Ru [P63/mmc], Cl-H pair (Cl off-centre on a vacant Ru site and interstitial H), 96-site supercell
functional: PBEsol on rescaled r2SCAN geometries
remark: not checked against measurements; may include binding to the vacancy beside Cl
binding energy Eb in the most energetically favorable arrangement identified (positive values indicate attraction): 0.303 eV